Calculated properties

Q: What does DFT (PBEsol) give for the (10-10) face of Hf6AuAs2 (space group #189) (6.4 Å thick film)?
A: The specific surface energy is 1.89 J m-2.

Task: estimate the r2SCAN meta-GGA result for neutral Ar in an interstitial position (Ar_i) in MgAgZn2Se4 (space group #121) (32-atom host supercell, chemical potentials taken from the elemental phases) (remark: doubtful: a reported test of magnetic order or of stability may not show what is said of it).
Answer: ΔEf 1.14 eV

Task: estimate the r2SCAN meta-GGA result for the (010) face of β-YF3-type GdF3 (10.4 Å thick film).
Answer: magnetic moment per atom 1.75 μB/atom

Task: estimate the HSE12s result for the (10-11) face of Ag2Cu2In (space group #166) (10.0 Å thick film).
Answer: electron work function 3.95 eV

Q: What does HSEsol give for the (001) surface of Ti5NbAl6 (space group Immm) (11.9 Å film)?
A: The electron work function is 4.11 eV.

Task: estimate the DFT (PBEsol) result for a neutral Au antisite on the Pd site (AuPd) in CrPd2Au (space group #123) (32-atom host supercell, chemical potentials taken from the elemental phases).
Answer: ΔEf 0.18 eV

Q: What does DFT (PBEsol) give for the (100) surface of Mg3S2Se (space group Immm) (5.6 Å film)?
A: The specific surface energy is 1.08 J m-2.

Task: estimate the HISS result for MnFe3Sn2F12 (space group #5) (remark: doubtful: the cells may differ in a second way, such as a distortion that only some of them made, so their differences needn't come from the stated change).
Answer: calculated Eg 4.60 eV

Task: estimate the DFT (PBEsol) result for Re substituting for Sn in Cu2ZnSnSe4 (space group I-42m) (1 in 5) (remark: doubtful: the moment doesn't fit the electron count, so bands are partly filled on this k-mesh).
Answer: total magnetization of the cell 1.242 μ_B and largest on-site spin moment 0.588 μ_B

Q: What does r²SCAN+SOC give for Ta3MoGa2C2 (space group #156)?
A: The volume is 14.0 A^3/atom.

Q: What does r²SCAN+SOC give for the (11-20) surface of SrCuAs (space group P-6m2) (10.4 Å film)?
A: The electron affinity (EA) is 3.11 eV.

Q: What does r2SCAN meta-GGA give for a neutral Sb vacancy in CaCuSb (space group P63/mmc) (24-atom cell)?
A: The near-Fermi-level density of states (DOS, window half-width ≈ 0.4 eV) is 0.170 states/eV per atom.

Task: estimate the HSE06 hybrid DFT result for Ba2LaRuS2O4 (space group #139) (remark: not the ground state; doubtful: it includes the strain energy of another functional's geometry).
Answer: formation enthalpy -2.01 eV atom⁻¹

Q: What does HSE06 hybrid DFT give for Sc on the Ta site (ScTa) in Ti2TaRuAl4 (space group #25) (1 of 4 replaced)?
A: The near-Fermi-level density of states (DOS, window half-width ≈ 0.4 eV) is 0.478 states/eV per atom.

Q: What does mBEEF give for TaSb (space group P213)?
A: The near-Fermi-level density of states (DOS, window half-width ≈ 0.4 eV) is 0.651 states/eV per atom.

Q: What does rev-vdW-DF2 give for Ge2Sb2Se5 (space group #164)?
A: The formation enthalpy is -0.26 eV atom⁻¹.